compound & symmetry & case & method & surface energy [J/m²] \\
\hline
BaRu4Sn6 & I-42m & (114) surface & RPBE & 0.96 \\
rhombohedral IrNi$_3$La$_2$(01$\bar{1}$2) surface & R$\bar{3}$m, No. 166 & NSP calculation & r2SCAN & 1.20 \\